Simulation summary

An O atom (bonded to 2 In, 1 Ga and 1 Zn; 3.90 Å from the defect) at an O vacancy (charge +2; the missing O was bonded to 2 Ga and 1 Zn; nearest metals Ga at 1.8 Å, Zn at 2.0 Å, Ga at 2.1 Å, Ga at 3.3 Å and Ga at 3.7 Å) in low-density a-InGaZnO4 (ρ = 5.53 g/cm³) was studied in r2SCAN meta-GGA (remark: not checked against measurements; a learned potential made the glass; without the cell's charged background, about 0.2 eV higher per unit of positive charge; with the core hole its sign may differ), where its initial-state O 1s binding-energy shift (relative to its element's mean in the defect-free film) equals 0.08 eV and its initial-state O 1s binding-energy shift (relative to the same atom without the defect) equals 0.16 eV.